Simulation summary

compound, system, method, remark, ¹H isotropic hyperfine coupling constant [MHz], ¹H anisotropic hyperfine constant b (A∥ = a + 2b) [MHz], Voronoi spin population of the atom [electrons]
monoclinic hafnium oxide, "defect pair of La at the Hf position and interstitial H, charge -1, spin 1/2, about C1 symmetry, nucleus: H with 1 O at 0.98 Å, 1 Hf at 2.37 Å and 1 La at 2.83 Å, part of the defect, 2.37 Å from the atom with the most spin", PBEsol on HSE06 geometries, this charge is never the stable one, 6.22, 1.85, 0.013